First-principles data

1. CH<sub>2</sub>* → CH* + H* on Ir(211): optB88-vdW//rev-vdW-DF2 (remark: not checked against measurements) surface reaction energy ΔE, each adsorbate in its own cell -0.30 eV
2. the reaction Mo(Cp)* + O* → Mo* + cyclo[CH(O)CHCHCHCH]* on Mo(321): r²SCAN+rVV10//rev-vdW-DF2 (remark: this method puts whole depositions too far uphill) surface reaction energy ΔE, each adsorbate in its own cell 1.86 eV
3. the reaction CH3CH2CH* → CH3CH2C* + H* on Mo/N-terminated β-Mo2N(001): rev-vdW-DF2 (remark: not checked against measurements) surface reaction energy ΔE, each adsorbate in its own cell -0.61 eV
4. elementary step CH<sub>3</sub>CH<sub>2</sub>OH* + Cl* → CH<sub>3</sub>CH<sub>2</sub>O* + HCl* on Rh(111): r²SCAN+rVV10//rev-vdW-DF2 (remark: not checked against measurements; the slab's lower magnetic state isn't used) surface reaction energy ΔE, each adsorbate in its own cell 1.39 eV
5. otherwise H-covered Si(001)-2×1, reaction SiH3* + H* → SiH2* + H2(g) (elimination from an adsorbed fragment; the group's H leaves with the other site's H) at the two atoms of one dimer (Si-SiH3 and Si-H), 2.36 nm² cell: rev-vdW-DF2//r²SCAN+rVV10 (remark: not checked against measurements; its electronic state is in doubt; the path's product lies well above the lowest) reaction energy to the separated products 2.64 eV, desorption energy of the gaseous product 0.04 eV
6. otherwise uncovered (110) surface of GaAs, reaction CH3* + H* → CH4(g) (recombinative desorption) at two bonded surface atoms (Ga-CH3 and As-H), surface cell area 1.35 nm²: HSE06-D3(BJ)//r²SCAN+rVV10 (remark: not checked against measurements) reaction energy to the separated products -0.09 eV, ΔE<sub>rxn</sub> (adsorbed products, before desorption) -0.31 eV, desorption energy of the gaseous product 0.23 eV
7. reaction TiCpCl2* + AlH3Cl* → TiHCpCl2* + AlH2Cl* on Al-terminated Al3Ti(110): r²SCAN+rVV10//rev-vdW-DF2 (remark: this method puts whole depositions too far uphill; may include the slab's own magnetism) surface reaction energy ΔE, each adsorbate in its own cell -0.19 eV
8. the reaction chain-C6* → CCCC* + C2* on Si-terminated TaSi2(10-12), chain-C6: a chain of bare carbon atoms: r²SCAN+rVV10//rev-vdW-DF2 (remark: not checked against measurements) surface reaction energy ΔE, each adsorbate in its own cell 0.00 eV
9. borophosphosilicate glass (Si<sub>28</sub>B<sub>6</sub>P<sub>4</sub>O<sub>75</sub>, B:P:Si = 3:2:14), reaction Si-O + HF → Si-F + H-O of one molecule with one Si-O bond, single typical site: bond length 1.61 Å, Si under attack with 4 O neighbors, departing O with 2 Si neighbors and a bond angle of 150°: r²SCAN on r²SCAN+rVV10 geometries (remark: the same calculation in r2SCAN+rVV10 missed its lab check on reaction energies; the glass is a bond-switching model) overall reaction energy from the free gas molecule and guest-free glass to the product (negative if downhill) 0.18 eV
10. SiSiSi* → Si<sub>2</sub>* + Si* on Ru(10-15): rev-vdW-DF2 (remark: not checked against measurements; an adsorbate's atoms are at most weakly bonded to each other) surface reaction energy ΔE, each adsorbate in its own cell -0.20 eV
11. surface reaction BH<sub>2</sub>N(C(CH<sub>3</sub>)(NCH<sub>3</sub>))(CH<sub>3</sub>)(ads) → BHN(C(CH<sub>3</sub>)(NCH<sub>3</sub>))(CH<sub>3</sub>)(ads) + H(ads) on Co(0001): RPBE//rev-vdW-DF2 (remark: not checked against measurements) surface reaction energy ΔE, each adsorbate in its own cell 0.43 eV
12. cyclo[C(CHCH<sub>3</sub>)CHCHCHCH]* → CH<sub>3</sub>CHC(CH)CHCHCH* on Si-terminated CoSi<sub>2</sub>(111): RPBE//rev-vdW-DF2 (remark: not checked against measurements) surface reaction energy ΔE, each adsorbate in its own cell 0.34 eV